Computed values

| formula | case | theory | remark | result |
|---|---|---|---|---|
| clean tungsten (110) surface | reaction C3H9Si* + H2O → C3H10OSi + H* at a full inhibitor layer of chlorotrimethylsilane (bound by SiMe3Cl → SiC3H9* + Cl*; 2.0 per nm²), surface cell area 1.48 nm², p = 10 Pa | transition-state theory on rev-vdW-DF2//r2SCAN+rVV10 | r2SCAN+rVV10 missed its lab check on layers' densities and losses; with estimated vibrations | Arrhenius activation energy of desorption of the gaseous product (250 °C) 1.07 eV; log10 of the rate constant of desorption of the gaseous product in s⁻¹ (250 °C) 10.3 |
| amorphous SiO2 with 4.1 OH per nm² | reaction O-H* + ZrCl4 → O-ZrCl3* + HCl, 1.45 nm² cell, gas at 10 Pa | transition-state theory on r2SCAN+rVV10 | not checked against measurements; one patch of a glass that a learned potential made; the slab has a lower form | Arrhenius activation energy of desorption of the gaseous product (250 °C) 0.42 eV; log10 of the prefactor of desorption of the gaseous product in s⁻¹ (250 °C) 15.6; log10 of the rate constant of desorption of the gaseous product in s⁻¹ (250 °C) 11.6 |
| a-Al2O3 with a surface OH coverage of 7.2 per nm² | reaction OH* + pyrrole → NC4H4* + H2O, surface cell area 1.11 nm², p = 10 Pa | transition-state theory on HSE06-D3(BJ)//r2SCAN+rVV10 | not checked against measurements; one patch of a glass that a learned potential made; other bonds change too; the slab has a lower form | Arrhenius activation energy of desorption of the gaseous product (250 °C) 0.90 eV; log10 of the rate constant of desorption of the gaseous product in s⁻¹ (250 °C) 7.8 |
| a-Si3N4 slab terminated by NH2 (4.3 nm⁻²) and NH (4.3 nm⁻²) | reaction [C2H3O2]* + Hf(MeCp)2Me2 → Me* + [C2H3O2]Hf(MeCp)2Me (Hf(MeCp)2Me2 = dimethylbis(methylcyclopentadienyl)hafnium) at a full inhibitor layer of acetic acid (bound by AcOH + NH2* → C2H3O2* + NH3; 4.3 per nm²), less one molecule per cell,, surface cell area 1.16 nm², p = 10 Pa | transition-state theory on r2SCAN+rVV10 | not checked against measurements; its edge-sharing tetrahedra may be unusually reactive; one patch of a glass that a learned potential made; the slab has a lower form; with estimated vibrations | Arrhenius activation energy of desorption of the gaseous product (250 °C) 0.74 eV; log10 of the prefactor of desorption of the gaseous product in s⁻¹ (250 °C) 19.3; log10 of the rate constant of desorption of the gaseous product in s⁻¹ (250 °C) 12.2 |
| a-HfO2 with a surface OH coverage of 6.7 per nm² | reaction OH* + EtOH → OEt* + H2O (EtOH = ethanol), surface cell area 1.19 nm², p = 10 Pa | transition-state theory on r2SCAN+rVV10 | not checked against measurements; one patch of a glass that a learned potential made | Arrhenius activation energy of desorption of the gaseous product (250 °C) 0.86 eV; log10 of the prefactor of desorption of the gaseous product in s⁻¹ (250 °C) 16.4; log10 of the rate constant of desorption of the gaseous product in s⁻¹ (250 °C) 8.1 |
| bare C54 TiSi2(001) surface | reaction [C2H5O]* + MoO2Cl2 → Cl* + [C2H5O]MoO2Cl at a full inhibitor layer of ethanol (bound by EtOH → C2H5O* + H*; 5.1 per nm²), surface cell area 1.57 nm², p = 10 Pa | transition-state theory on r2SCAN+rVV10 | not checked against measurements; other bonds change too; the slab has a lower form; with estimated vibrations | Arrhenius activation energy of desorption of the gaseous product (400 °C) 0.81 eV; log10 of the prefactor of desorption of the gaseous product in s⁻¹ (400 °C) 19.1; log10 of the rate constant of desorption of the gaseous product in s⁻¹ (400 °C) 13.0 |
| 4H-SiC(0001), with one OH on each top Si atom | reaction OH* + aniline → NHPh* + H2O, 0.98 nm² cell, gas at 10 Pa | transition-state theory on ωB97M-V//r2SCAN+rVV10 | not checked against measurements; on the hexagonally stacked one of this polytype's two terraces; with estimated vibrations | Arrhenius activation energy of desorption of the gaseous product (250 °C) 0.41 eV; log10 of the rate constant of desorption of the gaseous product in s⁻¹ (250 °C) 12.5 |
| amorphous Ta2O5 with 4.7 OH per nm², carrying the product of O-H* + Ru(dmbd)(CO)3 → O-Ru(CO)3(dmbd·H)* | reaction Ru(CO)3(dmbd·H)* + H2 → RuH(CO)3* + dmbd·H2, 1.27 nm² cell, gas at 10 Pa | transition-state theory on ωB97M-V//r2SCAN+rVV10 | not checked against measurements; one patch of a glass that a learned potential made; the precursor's own reaction is doubtful; the slab has a lower form | Arrhenius activation energy of desorption of the gaseous product (250 °C) 0.93 eV; log10 of the rate constant of desorption of the gaseous product in s⁻¹ (250 °C) 9.2 |
| hexagonal La2O3(0001) surface with a hydroxyl density of 10.0 OH/nm² | reaction OH* + BuSH → SBu* + H2O (BuSH = butanethiol), surface cell area 1.20 nm², p = 10 Pa | transition-state theory on HSE06-D3(BJ)//r2SCAN+rVV10 | not checked against measurements; an upper limit; the slab has a lower form; the surface has many forms, and lower ones may exist | Arrhenius activation energy of desorption of the gaseous product (250 °C) 0.66 eV; log10 of the rate constant of desorption of the gaseous product in s⁻¹ (250 °C) 9.9 |
| disordered RuO2 layer on Ru(0001), with 3.8 OH per nm² (a model of ruthenium's native oxide) | reaction O-H* + MoF6 → O-MoF5* + HF, 1.57 nm² cell, gas at 10 Pa | transition-state theory on r2SCAN+rVV10 | not checked against measurements; one patch of a glass that a learned potential made; the reference surface relaxed to a lower form | Arrhenius activation energy of desorption of the gaseous product (250 °C) 0.63 eV; log10 of the prefactor of desorption of the gaseous product in s⁻¹ (250 °C) 15.8; log10 of the rate constant of desorption of the gaseous product in s⁻¹ (250 °C) 9.7 |
| Cu2O(100) with 5.6 bridging OH/nm² (model of native copper oxide) | reaction C2H3O2* + H2O → AcOH + OH* at a full inhibitor layer of acetic acid (bound by AcOH + OH* → C2H3O2* + H2O; 5.6 per nm²), surface cell area 1.43 nm², p = 10 Pa | transition-state theory on HSE06-D3(BJ)//r2SCAN+rVV10 | r2SCAN+rVV10 missed its lab check on layers' densities and losses; the reference surface relaxed to a lower form | Arrhenius activation energy of desorption of the gaseous product (250 °C) 0.65 eV; log10 of the rate constant of desorption of the gaseous product in s⁻¹ (250 °C) 11.5 |
| amorphous WO3 with 4.1 OH/nm² (model of the native oxide on W) | reaction O-H* + Si(nPr)(OMe)3 → O-Si(nPr)(OMe)2* + MeOH (Si(nPr)(OMe)3 = trimethoxy(propyl)silane), surface cell area 1.46 nm², p = 10 Pa | transition-state theory on r2SCAN+rVV10 | not checked against measurements; an upper limit; one patch of a glass that a learned potential made | Arrhenius activation energy of desorption of the gaseous product (250 °C) 0.86 eV; log10 of the prefactor of desorption of the gaseous product in s⁻¹ (250 °C) 17.6; log10 of the rate constant of desorption of the gaseous product in s⁻¹ (250 °C) 9.3 |
| hydroxylated monoclinic ZrO2(-111), with 4.5 bridging OH per nm², carrying the product of O-H* + Ru(tmm)(CO)3 → O-Ru(CO)3(tmm·H)* | reaction Ru(CO)3(tmm·H)* + H2 → Ru(CO)2(tmm·H)(H2)* + CO, surface cell area 1.33 nm², p = 10 Pa | transition-state theory on optB88-vdW//r2SCAN+rVV10 | not checked against measurements | Arrhenius activation energy of desorption of the gaseous product (250 °C) 0.36 eV; log10 of the rate constant of desorption of the gaseous product in s⁻¹ (250 °C) 11.8 |